Formula & System & Method & Remark & Result \\
\hline
(0001) face of beta-Si$_3$N$_4$ carrying 6.0 NH$_2$ sites and 6.0 NH sites per nm² & band of the antisymmetric Si-N stretch of NH2 bonded to two Si (one mode per cell) at the reacting site after the step N-H* + MoCl5 → N-MoCl4* + HCl, supercell cross-section 1.5 nm² & r2SCAN+rVV10 & other bonds also changed, which the equation doesn't show; the product may have lower forms & average interatomic distance in the bonds that stretch 1.835 angstrom; bond-projected interatomic force constant in Cartesian coordinates 9.1 eV/Å² \\
alpha-cristobalite SiO$_2$ (101) surface carrying 4.9 × 10¹⁴ single silanols/cm² & band of the C-H stretch of CH bonded to two C and Ru (the higher in wavenumber of 2 such; one mode per cell) at the reacting site after the step Ru(chd)(CO)3 → Ru(chd)(CO)2* + CO (chd = 1,3-cyclohexadiene), supercell cross-section 1.6 nm² & rev-vdW-DF2 & the product may have lower forms & average interatomic distance in the bonds that stretch 1.093 angstrom \\
H-saturated Si(100)-2×1 (two H per dimer, one on each Si) & band of the Si-H stretch of SiH bonded to three Si (4 modes per cell) at the reacting site before the step Si-H* + Hf(OMe)4 → Si-Hf(OMe)3* + MeOH, supercell cross-section 1.2 nm² & r2SCAN+rVV10 & - & average interatomic distance in the bonds that stretch 1.493 angstrom; bond-projected interatomic force constant in Cartesian coordinates 16.1 eV/Å² \\
Ir(111) surface with a (2×2) overlayer of O in fcc hollows at 0.25 ML coverage & band of the C-C stretch of CH bonded to two C and Ru (the lower in wavenumber of 2 such; 2 modes per cell) at the reacting site after the step RuCp2 → C10H9Ru* + H* (RuCp2 dissociates at a C-H bond of a ring), supercell cross-section 1.0 nm² & r2SCAN+rVV10 & the product may have lower forms & average interatomic distance in the bonds that stretch 1.430 angstrom; bond-projected interatomic force constant in Cartesian coordinates 27.3 eV/Å²; contribution of the assigned motion to the band 78 % \\